Computed values

r2SCAN predicts that an O atom (neighbours Ga at 2.00 Å (which has 4 O), In at 2.05 Å (4 O), In at 2.09 Å (6 O); 2.55 Å from the defect) at interstitial H (charge -1; as H on metal; nearest metals Ga at 1.7 Å, Zn at 1.8 Å, Ga at 3.1 Å, In at 3.4 Å and In at 3.5 Å) in low-density amorphous structure of InGaZnO4 at 4.75 grams per cubic centimetre (remark: such values missed their lab check; a learned potential made the glass; usually not the lowest form at this charge) has a ¹⁷O C_Q of 5.62 MHz and a quadrupolar asymmetry parameter ηQ of 0.52.